Simulation summary

HSE06 ΔSCF on r2SCAN+rVV10 geometries predicts that a C atom (in a molecule with no bond to the surface; bonded to H and 2 N) of intact adsorbed imidazole on amorphous SiO2 with 4.1 OH groups/nm² (areal coverage of 0.69 per square nanometer) (remark: its lab check passed, but had no case like this; one small patch, and a learned potential made the glass; the surface is metastable, as it has a lower form) has a C 1s BE (vs. E_vac of the adsorbate-free surface, one-point calibration to experiment) of 291.91 eV.